[r²SCAN] Ba2CaGa2O6 in I4/mmm, tetragonal: Ba 5p electron count per atom (filled states) = 5.8, occupied Ba 5p band centre relative to the VBM = -10.98 eV, Ga 4s electron count per atom (filled states) = 0.5, occupied Ga 4s band centre relative to the VBM = -6.02 eV, Ga 4p electron count per atom (filled states) = 0.8, occupied Ga 4p band centre relative to the VBM = -3.62 eV
[r²SCAN] Ru2HfIn in P4/mmm: Ru–Hf nearest-neighbor distance = 2.78 angstrom, Ru–In nearest-neighbor distance = 2.78 angstrom
[r²SCAN+SOC] K2NaNbSe4 in I-42m, tetragonal: spin-orbit splitting energy Δ0 of the valence band = 0.20 eV, valence-band spin splitting Δv = 0.00 meV, spin-splitting parameter α of the valence band = 0.06 eV Å, conduction-band spin splitting = 0.00 meV
[r²SCAN+rVV10] Na2Y2UTe6 in C2/m: me* at 2° from a = 2.8 mₑ, electron effective mass me* along the b direction = 3.6 mₑ
[r²SCAN+U] CoGeNa2O4 in Pc, monoclinic: stiffness coefficient c44 = 38.8 GPa, stiffness coefficient c55 = 39.3 GPa, stiffness coefficient c66 = 20.0 GPa, stiffness coefficient c15 = 1.2 GPa, stiffness coefficient c25 = 1.6 GPa, stiffness coefficient c35 = -0.9 GPa
[r²SCAN] Au2Bi2Mg5 in Cmce, orthorhombic: Mg–Au nearest-neighbor distance = 2.76 angstrom, Mg–Bi nearest-neighbor distance = 3.06 angstrom
[r²SCAN] Cu3LaS3 in P-31m, trigonal: B0 = 81 GPa
[r²SCAN] Ba2InSi in Amm2: stiffness coefficient c11 = 62.7 GPa, stiffness coefficient c12 = 16.9 GPa, stiffness coefficient c13 = 13.6 GPa, stiffness coefficient c22 = 56.5 GPa, stiffness coefficient c23 = 20.0 GPa, stiffness coefficient c33 = 43.4 GPa
[r²SCAN] HfMoPdTi in P4mm, tetragonal: Ti–Mo nearest-neighbor distance = 2.70 angstrom, Hf–Mo nearest-neighbor distance = 2.83 angstrom, Ti–Pd nearest-neighbor distance = 2.83 angstrom
[r²SCAN] YbAlO3 in Pnma: electron effective mass me* along the b direction = 14 mₑ, electron effective mass along the c axis = 25 mₑ, effective electron mass in the a direction = 26 mₑ
[r²SCAN] AuBa2In4Pd3 in P-4m2, tetragonal: In 5s electron count per atom (filled states) = 1.4, DOS-weighted average of E − EF over occupied In 5s states = -5.46 eV, In 5p electron count per atom (filled states) = 2.2, DOS-weighted average of E − EF over occupied In 5p states = -2.45 eV
[r²SCAN] Ir2Ta3V3 in Pmm2, orthorhombic: Ta-5d N(EF) per eV per Ta atom = 0.31, V-3d N(EF) per eV per V atom = 0.67, Ir-5d N(EF) per eV per Ir atom = 0.22
[r²SCAN] magnesium sulphite in P2_1/c, monoclinic: average volume per atom = 12 Å3/atom
[r²SCAN+U+rVV10] Li5CrI8 in Cmmm: μ_0M_s = 0.086 T
[r²SCAN] TaNbInC in P-6m2: mean Ta Bader volume = 14.5 Å³, mean Nb Bader volume = 14.4 Å³, mean In Bader volume = 22.5 Å³, mean C Bader volume = 11.3 Å³
[r²SCAN+rVV10 shifted to the HSE06 gap] CsTlGeI4 in I4mm: long-wavelength refractive index = 2.64, ion-clamped dielectric constant = 6.98, refractive index n (λ = 589 nm) = 2.86, double refraction at long wavelengths = 0.453, birefringence at 589 nm = 0.498, direct absorption edge (α = 1 μm⁻¹) = 1.25 eV
[r²SCAN+rVV10] Cu3K3Nb2S8 in C2/c, monoclinic: stiffness coefficient c46 = 3.1 GPa
[r²SCAN] In7Cr9S24 in Cm: mean In Bader volume = 17.4 Å³, mean Cr Bader volume = 9.8 Å³, mean S Bader volume = 25.8 Å³
[r²SCAN+U] Y2NiGeO6 in P21/c: B0 = 193 GPa
[r²SCAN+rVV10] HNS7 in Pnma, orthorhombic: magnitude of the H quadrupole coupling constant = 0.233 MHz, highest NQR transition frequency for H = 0.184 MHz
[r²SCAN] Ir5SnZr2 in Pbam, orthorhombic: R(450 nm) = 57 %, R(550 nm) = 56 %, R(633 nm) = 54 %, R(650 nm) = 53 %
[HSE] BaCaMg2Si2 in P-3m1: calculated band gap = 0.0 eV
[r²SCAN] AlCoFeSi in Pmmm, orthorhombic: mean Fe Bader volume = 13.5 Å³, mean Co Bader volume = 13.7 Å³, mean Al Bader volume = 4.0 Å³, mean Si Bader volume = 11.4 Å³
[r²SCAN+rVV10] Br6I3Na2 in C2/c, monoclinic: I-5p N(EF) per eV per I atom = 0.79, Br-4p N(EF) per eV per Br atom = 0.21
[r²SCAN] GeIr5Sc2Si2 in P4/mbm, tetragonal: Ge 4p electron count per atom (filled states) = 2.9, DOS-weighted average of E − EF over occupied Ge 4p states = -4.62 eV, Si 3p electron count per atom (filled states) = 2.8, DOS-weighted average of E − EF over occupied Si 3p states = -5.49 eV
[r²SCAN] Co2Y3Zn9 in Immm, orthorhombic: cobalt electric field gradient (Vzz) = -3.46 ×10²¹ V/m², Co quadrupolar asymmetry parameter ηQ = 0.53, magnitude of the Co quadrupole coupling constant = 35.2 MHz, highest NQR transition frequency for Co = 7.32 MHz
[r²SCAN] Ag7Ga2Sr3 in R-3m, rhombohedral: mean Sr Bader volume = 20.3 Å³, mean Ag Bader volume = 24.2 Å³, mean Ga Bader volume = 19.1 Å³
[r²SCAN] O6Pb2Te in P-31c, trigonal: average volume per atom = 15 Å3/atom
[r²SCAN] Bi2CaO4 in Fdd2, orthorhombic: K/G = 2.97, longitudinal wave speed cL = 4.03 km/s, vt = 1.94 km/s, average sound velocity = 2.18 km/s, Debye temperature θD = 255 K, minimum lattice thermal conductivity = 0.68 W/(m K)
[r²SCAN+U shifted to the HSE06 gap] Br6KNaU in P-31c, trigonal: ordinary-ray index of refraction at a wavelength of 589 nm = 1.75, nc(589 nm) = 1.74
[r²SCAN] BiNaO6Si2 in C2/c, monoclinic: mean Na Bader volume = 7.5 Å³, mean Bi Bader volume = 18.9 Å³, mean Si Bader volume = 2.8 Å³, mean O Bader volume = 15.7 Å³
[r²SCAN] LaMg3Rh in P2_1/m, monoclinic: unscreened Drude plasma energy = 2.90 eV, minimum Drude plasma frequency over polarization directions = 2.64 eV, position of the lowest plasmon resonance = 11.48 eV, plasmonic quality factor −ε1/ε2 at 633 nm = 0.48, total solar absorptance of an opaque surface = 35 %, visible light transmittance of a 10 nm film = 27 %